With PET-MAD-S 1.6 (machine-learned potential), we obtain for cubic BaTiO₃ (biaxial ε_∥ = -0.8%, (001) plane) a lowest Γ-point phonon frequency excluding acoustic modes (imaginary reported as negative) of -225.3 cm^-1. Calculations on Y₂F₃Cl₃ [P-6m2, No. 187] with DFT (PBEsol) yield a lowest Γ-point phonon frequency excluding acoustic modes (imaginary reported as negative) of -152.9 cm^-1. Calculations on BeSO4 [I-4] (-1% uniaxial strain along [110]) with DFT (PBEsol) yield a lowest Γ-point phonon frequency excluding acoustic modes (imaginary reported as negative) of 171.2 cm^-1, an average ε_∞ of 2.427 and a mean long-wavelength refractive index of 1.558. With MACE-MPA-0 (machine-learned potential), we obtain for CuPt-ordered Ga₂PAs (at the lattice parameters of Al₂PAs) a lowest Γ-point phonon frequency excluding acoustic modes (imaginary reported as negative) of 74.25 cm^-1. Calculations on WMoRu₂Co₄ [Amm2, No. 38] with PET-OMat-S (machine-learned potential) yield a lowest Γ-point phonon frequency excluding acoustic modes (imaginary reported as negative) of 112.1 cm^-1. Calculations on Sr2HfSnO6 [I4/m] (+1% uniaxial strain along [110]) with DFT (LDA) yield a lowest Γ-point phonon frequency excluding acoustic modes (imaginary reported as negative) of -87.18 cm^-1. With EAM (force field), we obtain for alpha-Ti [P6₃/mmc, No. 194] a lowest Γ-point phonon frequency excluding acoustic modes (imaginary reported as negative) of 148.0 cm^-1. With MACE-MPA-0 (machine-learned potential), we obtain for LiAgClBr [P4/mmm] (-2.4% biaxial strain in the (100) plane) a lowest Γ-point phonon frequency excluding acoustic modes (imaginary reported as negative) of -127.1 cm^-1. Calculations on Cu₃TaSe₄ [P-43m, No. 215] (at the lattice parameters of Cu₃TaS₄) with DFT (PBE) yield a lowest Γ-point phonon frequency excluding acoustic modes (imaginary reported as negative) of 73.03 cm^-1, an average ε_∞ of 7.688, a mean long-wavelength refractive index of 2.773 and a n_e − n_o of 0.000. With MACE-MPA-0 (machine-learned potential), we obtain for RbCuTaN₂ [P-4m2, No. 115] a lowest Γ-point phonon frequency excluding acoustic modes (imaginary reported as negative) of 45.34 cm^-1. Calculations on SnCd₂Te₃ [I4/mmm, No. 139] with PET-MAD-S 1.6 (machine-learned potential) yield a lowest Γ-point phonon frequency excluding acoustic modes (imaginary reported as negative) of 24.51 cm^-1. Calculations on Hg₂AsI [R-3m, No. 166] with PET-MAD-S 1.6 (machine-learned potential) yield a lowest Γ-point phonon frequency excluding acoustic modes (imaginary reported as negative) of -37.46 cm^-1. Calculations on rock-salt TiN [Fm-3m] (-3% uniaxial strain along [001]) with GFN1-xTB (tight binding) yield a lowest Γ-point phonon frequency excluding acoustic modes (imaginary reported as negative) of 255.8 cm^-1. Calculations on PdPt₃SiGe₃ [Pm, No. 6] with MACE-MPA-0 (machine-learned potential) yield a lowest Γ-point phonon frequency excluding acoustic modes (imaginary reported as negative) of 41.01 cm^-1. With PET-OMAD-S (machine-learned potential), we obtain for Al₂AsSb [R3m, No. 160] (under +2.25% shear between [1-100] and [0001]) a lowest Γ-point phonon frequency excluding acoustic modes (imaginary reported as negative) of 59.18 cm^-1. Calculations on Ga₂AlPAs₂ [I-4m2, No. 119] (biaxial ε_∥ = +2%, (001) plane) with DFT (PBE) yield a lowest Γ-point phonon frequency excluding acoustic modes (imaginary reported as negative) of 82.25 cm^-1. With DFT (r2SCAN), we obtain for SrGa2 [P6/mmm] (-3% uniaxial strain along [1-100]) a lowest Γ-point phonon frequency excluding acoustic modes (imaginary reported as negative) of 72.81 cm^-1. Calculations on rhombohedral BiAlO₃ with PBE+D3(BJ) yield a lowest Γ-point phonon frequency excluding acoustic modes (imaginary reported as negative) of 83.85 cm^-1, an average ε_∞ of 6.175, a mean long-wavelength refractive index of 2.485 and a n_e − n_o of -0.054. With PET-OMat-S (machine-learned potential), we obtain for TiVHg [I4mm] a lowest Γ-point phonon frequency excluding acoustic modes (imaginary reported as negative) of 89.69 cm^-1. Calculations on InGaSSe [P-6m2, No. 187] (biaxial ε_∥ = +1.5%, (0001) plane) with PET-OMAD-S+D3(BJ) (machine-learned potential) yield a lowest Γ-point phonon frequency excluding acoustic modes (imaginary reported as negative) of 21.62 cm^-1. Calculations on Al₅P₃As₂ [R3m, No. 160] with PET-OMAD-S (machine-learned potential) yield a lowest Γ-point phonon frequency excluding acoustic modes (imaginary reported as negative) of 54.01 cm^-1. Calculations on FeCoPdNi [Pmmm, No. 47] with SevenNet-l3i5 (machine-learned potential) yield a lowest Γ-point phonon frequency excluding acoustic modes (imaginary reported as negative) of -43.97 cm^-1. Calculations on Ga₃P₂As [P3m1, No. 156] with PET-OMAD-S (machine-learned potential) yield a lowest Γ-point phonon frequency excluding acoustic modes (imaginary reported as negative) of 59.22 cm^-1. With DFT (PBE), we obtain for Cu₂InGaO₄ [P-3m1, No. 164] (+2.4% biaxial strain in (10-10), no Poisson relaxation) a lowest Γ-point phonon frequency excluding acoustic modes (imaginary reported as negative) of 49.81 cm^-1. With DFT (PBEsol), we obtain for YAlO₃ [R-3c, No. 167] (under uniaxial strain of -2.4% in the [0001] direction) a lowest Γ-point phonon frequency excluding acoustic modes (imaginary reported as negative) of 69.25 cm^-1. Calculations on NiPd [P-6m2] with EAM (force field) yield a lowest Γ-point phonon frequency excluding acoustic modes (imaginary reported as negative) of 98.69 cm^-1. With PET-OMat-S (machine-learned potential), we obtain for ZnGeN₂ [R3m, No. 160] (pressure: 7.5 GPa) a lowest Γ-point phonon frequency excluding acoustic modes (imaginary reported as negative) of 118.8 cm^-1. Calculations on Ti₄Nb₄C₅ [Cm, No. 8] with PET-OMat-S (machine-learned potential) yield a lowest Γ-point phonon frequency excluding acoustic modes (imaginary reported as negative) of 177.2 cm^-1. Calculations on Li₂InCl₅ [I4/m, No. 87] with DFT (PBE) yield a lowest Γ-point phonon frequency excluding acoustic modes (imaginary reported as negative) of -113.7 cm^-1. With MACE-MPA-0 (machine-learned potential), we obtain for Ba₂ZrPbO₆ [P4/mmm, No. 123] a lowest Γ-point phonon frequency excluding acoustic modes (imaginary reported as negative) of 62.80 cm^-1. With vdW-DF-C09, we obtain for CsRbH₂ [P4/mmm, No. 123] a lowest Γ-point phonon frequency excluding acoustic modes (imaginary reported as negative) of 30.09 cm^-1. Calculations on sphalerite (ZnS) (under +4.5% shear between [110] and [001]) with Stillinger-Weber (force field) yield a lowest Γ-point phonon frequency excluding acoustic modes (imaginary reported as negative) of 468.8 cm^-1.